Simulation summary

compound; space group; system; method; remark; defect formation energy [eV]
Ge3Si; P3m1, trigonal; neutral V(Si) (site 1 of 3), Si-rich environment, 36 atoms per supercell; DFT (PBE); doubtful; 2.33
Cu2GaO4Sc; P-3m1, trigonal; neutral Ga(i), 32-site supercell, all Δμ = 0 relative to the elemental phases; PW91; doubtful: it includes the strain energy of another functional's geometry; 2.24
δ-molybdenum mononitride; P63mc, hexagonal; neutral O(i), N-rich environment, 32 atoms per supercell; DFT (PBE); -; 4.20
In2PSb; P-4m2; neutral P-on-In antisite (next to 4 P), 32-atom cell, from the pure elements; WC; doubtful: it includes the strain energy of another functional's geometry; 1.90